LaMn2Ge2 (space group I4/mmm), -1.5% biaxial strain in the (001) plane by MACE-MPA-0 (machine-learned potential) → E_strain 2.242 meV/atom, avg. in-plane stress (+ = tension) -1.310 GPa
Ba2ZrSnO6 (space group P4/mmm), +1.5% biaxial strain in the (100) plane by PET-OMAD-S (machine-learned potential) → E_strain 6.264 meV/atom, avg. in-plane stress (+ = tension) 4.521 GPa
19H-SiC (space group P3m1), +1% biaxial strain in the (10-10) plane by Vashishta (force field) → E_strain 2.896 meV/atom, avg. in-plane stress (+ = tension) 4.356 GPa
strontium aluminum tantalate (space group C2/m), +1.5% uniaxial strain along [010] by DFT (PBE) → E_strain 2.388 meV/atom, axial stress under uniaxial loading (tensile positive) 4.113 GPa
GeSi8C (space group Imm2), +3.38% shear strain between [010] and [100] by DFT-LDA → E_strain 3.254 meV/atom, shear stress component 1.793 GPa
Ga2Al2BP5 (space group R3m), -4.5% uniaxial strain along [11-20], other dimensions held by PET-OMat-S+D3(BJ) (machine-learned potential) → E_strain 20.53 meV/atom, axial stress under uniaxial loading (tensile positive) -8.144 GPa
SnSi3 (space group Fmm2), +1.5% biaxial strain in the (010) plane, other dimensions held by GFN1-xTB (tight binding) → E_strain 5.955 meV/atom, avg. in-plane stress (+ = tension) 2.410 GPa
w-boron nitride, +1.5% biaxial strain in the (0001) plane by GFN1-xTB (tight binding) → E_strain 8.490 meV/atom, avg. in-plane stress (+ = tension) 14.88 GPa
Au4PbSnP4 (space group Amm2), -0.75% biaxial strain in the (001) plane by MACE-MPA-0 (machine-learned potential) → E_strain 1.072 meV/atom, avg. in-plane stress (+ = tension) -1.079 GPa
BiFe2AlO6 (space group R3), +3.6% shear strain between [1-100] and [0001] by MACE-MPA-0 (machine-learned potential) → E_strain 2.520 meV/atom, shear stress component 1.929 GPa
BiSbTe3, freestanding sheet, +3% biaxial strain in its plane by PBE+D3(BJ) → E_strain 12.48 meV/atom, mean normal membrane stress (tension positive) 1.993 N/m
Ge3Si2C (space group Imm2), -1.5% uniaxial strain along [001] by SevenNet-0 (machine-learned potential) → E_strain 0.760 meV/atom, axial stress under uniaxial loading (tensile positive) -0.919 GPa
WC-type NbN (space group P-6m2), +2% uniaxial strain along [0001] by PET-MAD-S 1.6 (machine-learned potential) → E_strain 8.054 meV/atom, axial stress under uniaxial loading (tensile positive) 12.13 GPa
ordered Ag2Sb0.5As0.5 (space group P4mm), -1.5% uniaxial strain along [100] by PET-OMat-S (machine-learned potential) → E_strain 0.497 meV/atom, axial stress under uniaxial loading (tensile positive) -0.503 GPa
B1 lead sulfide, -1.2% uniaxial strain along [001] by PET-OMat-S (machine-learned potential) → E_strain 1.570 meV/atom, axial stress under uniaxial loading (tensile positive) -1.570 GPa
CaCu5-type LaCo5 (space group P6/mmm), -1.5% uniaxial strain along [1-100], other dimensions held by PET-OMat-S (machine-learned potential) → E_strain 1.351 meV/atom, axial stress under uniaxial loading (tensile positive) -2.100 GPa
Ba2ZrTiO6 (space group P4/mmm), -2.4% biaxial strain in the (001) plane by DFT (PBE) (remark: doubtful: it includes the strain energy of another functional's geometry) → E_strain 40.26 meV/atom
Ruddlesden-Popper strontium orthotitanate (space group I4/mmm), +1% biaxial strain in the (110) plane by LAK → E_strain 2.108 meV/atom, avg. in-plane stress (+ = tension) 2.762 GPa
ferroelectric lithium niobate (space group R3c), +1.6% uniaxial strain along [0001] by PET-OMat-S+D3(BJ) (machine-learned potential) → E_strain 1.602 meV/atom, axial stress under uniaxial loading (tensile positive) 3.019 GPa
Pt2Hg2O7 (space group Fd-3m), +2% uniaxial strain along [001] by PET-OMAD-S (machine-learned potential) → E_strain 2.764 meV/atom, axial stress under uniaxial loading (tensile positive) 3.751 GPa
SnGe2SiO8 (space group Pmmm), -1% uniaxial strain along [010] by MACE-MPA-0+D3(BJ) (machine-learned potential) → E_strain 1.253 meV/atom, axial stress under uniaxial loading (tensile positive) -4.124 GPa
η-AuSn4 (space group Ccce), -0.75% biaxial strain in the (001) plane by PET-OMAD-S (machine-learned potential) → E_strain 0.723 meV/atom, avg. in-plane stress (+ = tension) -0.638 GPa
Fe3Pt4Ni5 (space group Amm2), +4.5% biaxial strain in the (010) plane by PET-OMat-S (machine-learned potential) → E_strain 52.55 meV/atom, avg. in-plane stress (+ = tension) 13.88 GPa
Ti8Si5Ge3 (space group P2/m), +3% uniaxial strain along [001], other dimensions held by PET-OMAD-S (machine-learned potential) (remark: doubtful) → E_strain 9.677 meV/atom, axial stress under uniaxial loading (tensile positive) 7.114 GPa